First-principles data

* SiO$_{2}$(101) (α-cristobalite, 4.9 single silanols/nm²), band of the O-H stretch of weakly hydrogen-bonded OH bonded to Si (the higher in wavenumber of 2 such; 3 modes per cell) at the reacting site before the step O-H* + HfCp2Cl2 → O-Hf(C5H5)2Cl* + HCl, 1.6 nm² surface cell: GGA-PBEsol (remark: such values missed their lab check in r2SCAN+rVV10) harmonic band position averaged over modes with intensities as weights 3589 cm^-1
* (2×2)-O/Ir(111), 0.25 ML in fcc hollow sites, band of the C-C stretch of CH bonded to two C and Pt (mixed with the bend of CH bonded to two C and Pt; the higher in wavenumber of 2 such; one mode per cell) at the reacting site after the step Pt(MeCp)Me3 → C9H15Pt* + H* (Pt(MeCp)Me3 dissociates at a C-H bond of the ring's methyl), 1.0 nm² surface cell: r2SCAN+rVV10 (remark: such values missed their lab check in r2SCAN+rVV10; the product may have lower forms) harmonic normal-mode frequency 1495 cm^-1, vibrational wavenumber in the harmonic approximation with hydrogen exchanged for deuterium 1448 cm^-1
* amorphous HfO2 with 6.7 OH per nm², loss peak (mostly the O-H stretch of weakly hydrogen-bonded OH bonded to two Hf; the lower in wavenumber of 2 such) in the infrared difference spectrum (after less before, reacting groups only, field normal to the surface, 20 cm-1 line width) of the step O-HfCl3* + H2O → O-HfCl2(OH)* + HCl (earlier: HfCl4 binds at O-H and loses Cl as HCl), 1.2 nm² cell: r2SCAN+rVV10 (remark: such values missed their lab check in r2SCAN+rVV10; one small patch, and a learned potential made the glass; the product may have lower forms) harmonic normal-mode frequency 3674 cm^-1
* otherwise H-covered Ge(110), band of the scissor of BH2 bonded to Ge (one mode per cell) at the reacting site after the step BH3(g) → BH2* + H* (at two bonded surface atoms (bare Ge and bare Ge)), 1.4 nm² cell: r2SCAN+rVV10 (remark: the product may have lower forms) harmonic normal-mode frequency 1117 cm^-1, vibrational wavenumber in the harmonic approximation with hydrogen exchanged for deuterium 850 cm^-1
* bare Mo(110), band of the antisymmetric C-H stretch of CH3 bonded to C (the 3rd highest in wavenumber of 3 such; one mode per cell) at the reacting site after the step ZnEt2 → ZnEt* + Et*, 1.1 nm² cell: r2SCAN+rVV10 (remark: such values missed their lab check in r2SCAN+rVV10; the product may have lower forms) harmonic normal-mode frequency 3016 cm^-1, ν$_{anh}$ (Morse estimate) 2884 cm^-1, vibrational wavenumber in the harmonic approximation with hydrogen exchanged for deuterium 2231 cm^-1
* gallium monoarsenide, lithium–magnesium complex (Li$_{i}$–Mg$_{Ga}$), charge 0, C2v symmetry, local vibrational mode: the 3rd highest of 6: HSE06 at r2SCAN's lattice harmonic mode frequency ω (64-site supercell, Brillouin zone sampled at one point) 365 cm^-1
* bare Al(111), band of the symmetric C-H stretch of CH3 bonded to N (2 modes per cell) at the reacting site before the step SiMe3* → SiMe2* + Me* (earlier: SiMe3(NMe2) dissociates at its bond to NMe2), 1.1 nm² cell: rev-vdW-DF2 (remark: such values missed their lab check in r2SCAN+rVV10) harmonic band position averaged over modes with intensities as weights 2886 cm^-1
* NH$_{2}$/NH-terminated β-Si$_{3}$N$_{4}$(0001) (6.0 NH$_{2}$ nm⁻², 6.0 NH nm⁻²), band of the antisymmetric Si-N stretch of NH bonded to two Si (one mode per cell) at the reacting site after the step N-H* + Si(nPr)(OMe)3 → N-Si(nPr)(OMe)2* + MeOH, 1.5 nm² surface cell: rev-vdW-DF2 (remark: such values missed their lab check in r2SCAN+rVV10; the product may have lower forms) harmonic normal-mode frequency 947 cm^-1
* CuAu-I ordered InGaAs2 in P-4m2, Be on Ga's site next to a vacancy of As, In and Ga in alternate (001) planes (the real alloy is mostly random), charge 0, Cs symmetry, local vibrational mode: the 2nd highest of 3: RPBE at r2SCAN's lattice harmonic mode frequency ω (64-site supercell, Brillouin zone sampled at one point) 554 cm^-1
* amorphous InGaZnO$_{4}$ with 6.9 OH/nm², band of the symmetric C-H stretch of CH3 bonded to C (one mode per cell) at the reacting site after the step O-H* + ZnEt2 → O-ZnEt* + C2H6, 1.2 nm² surface cell: rev-vdW-DF2 (remark: such values missed their lab check in r2SCAN+rVV10; one small patch, and a learned potential made the glass; the product may have lower forms) harmonic normal-mode frequency 2915 cm^-1
* bixbyite diindium trioxide in Ia$\bar{3}$, substitutional beryllium on the indium site, charge -1, C1 symmetry, local vibrational mode: the 2nd highest of 3 found about its light atoms: HSE06 at r2SCAN's lattice (remark: its lab check passed, but had no case like this) mode frequency (harmonic) 737 cm^-1
* beta-gallium sesquioxide, silicon–lithium complex (Si$_{Ga}$–Li$_{Ga}$), charge 0, at a 4-fold site of Ga, C1 symmetry, local vibrational mode: the highest of 3, mainly a stretch of O-Si: RPBE at r2SCAN's lattice (remark: its lab check passed, but had no case like this) mode frequency (harmonic) 966 cm^-1